Computed values

formula & theory & decimal logarithm of the specific contact resistivity in ohm cm² \\
\hline
Sb dopant occupying Si site 2 in layer 5 of an amorphous Ni$_{0.50}$(Si,Ge)0.50 contact to Si$_{0.5}$Ge$_{0.5}$ (3 Ge and 1 Si nearest neighbors, sample 4) & a tunnelling model on HSE06 + SOC & -9.39 \\